Formula, Space group, System, Method, Remark, Result
GaInO4Zn, "P2/m, monoclinic", "O–O defect pair (O(i)–O(i)), ordered cation arrangement, net magnetization 0 μB (q = +2), 1 μB (q = +1), local-minimum rather than ground-state structure for q = +2", HSE, "a lower electronic state was found; one charge is never the lowest (negative U); the pair isn't bound at some charges; one vibration describes it poorly; such barriers missed their lab check, and real ones can be far lower", classical capture barrier from the configuration-coordinate curves (electron capture at charge +2) 0.12 eV; classical capture barrier from the configuration-coordinate curves (hole capture at charge +1) 0.54 eV
monoclinic HfO2, P21/c, "C on O's site next to La on Hf's site, on the O site with 3 Hf neighbours at a mean 2.08 Å, net spin 1 μB at charge +2 and 2 μB at charge +1, in a metastable form at charge +2", HISS, "it has rearranged away from the named sites; one charge is never the lowest (negative U); the host also self-traps holes; from an extrapolated curve; such barriers missed their lab check, and real ones can be far lower", classical capture barrier from the configuration-coordinate curves (hole capture at charge +1) 0.44 eV
bixbyite In2O3, "Ia-3, cubic", "In-site Ca, In sublattice position coordinated by 6 O atoms, mean separation 2.18 Å, total spin magnetization 2 μB (charge state +1), 1 μB (charge state 0)", HISS, "the same atoms are lower as another defect; from an extrapolated curve; such barriers missed their lab check, and real ones can be far lower", classical capture barrier from the configuration-coordinate curves (electron capture at charge +1) 0.27 eV; Marcus capture barrier (electron capture at charge +1) 0.39 eV
β-N4Si3, -, "C–H defect pair (C(N)–H(i)), 3-coordinate N site, mean N–Si bond length 1.74 Å, spin-only moments 1 μB (charge -1) and 0 μB (charge -2), charge -1 in a higher-lying local minimum", HSE, "one charge is never the lowest (negative U); the pair isn't bound at some charges; one vibration describes it poorly; such barriers missed their lab check, and real ones can be far lower", classical capture barrier from the configuration-coordinate curves (electron capture at charge -1) 0.14 eV
low quartz (O2Si), -, "Zr–O defect pair (Zr(Si)–O(i)), net magnetization 0 μB (q = 0), 1 μB (q = -1)", HSE, "a lower electronic state was found; from an extrapolated curve; such barriers missed their lab check, and real ones can be far lower", classical capture barrier from the configuration-coordinate curves (electron capture at charge 0) 0.04 eV; Marcus capture barrier (electron capture at charge 0) 0.00 eV; Marcus capture barrier (hole capture at charge -1) 0.00 eV
anatase (O2Ti), -, "Ti-site Mg, net magnetization 1 μB (q = +1), 0 μB (q = 0)", HISS, "the same atoms are lower as another defect; such barriers missed their lab check, and real ones can be far lower", classical capture barrier from the configuration-coordinate curves (electron capture at charge +1) 0.28 eV; Marcus capture barrier (electron capture at charge +1) 0.27 eV
monoclinic O2Zr, "P2_1/c, monoclinic", "interstitial C, total magnetic moment 0 μB for q = +4 and 1 μB for q = +3, metastable configuration at q = +4", HSE, "one charge is never the lowest (negative U); the host also self-traps holes; such barriers missed their lab check, and real ones can be far lower", classical capture barrier from the configuration-coordinate curves (hole capture at charge +3) 0.06 eV; Marcus capture barrier (hole capture at charge +3) 0.09 eV
beta-Ga2O3, -, "S–vacancy defect pair (S(O)–v(Ga)), mean bond lengths 1.84 Å to the 4 O neighbours of the Ga site and 1.91 Å to the 3 Ga neighbours of the O site, net magnetization 0 μB at charge -1 and 1 μB at charge -2, metastable configuration of charge -1", r²SCAN, "the same atoms are lower as another defect; a lower electronic state was found; one charge is never the lowest (negative U); one vibration describes it poorly; the host also self-traps holes; such barriers missed their lab check, and real ones can be far lower", classical capture barrier from the configuration-coordinate curves (hole capture at charge -2) 0.02 eV